First-principles data

Calculations on Ti3O4F4 [Cmmm] with r2SCAN yield a magnetization M of 0.00 μ_B/atom.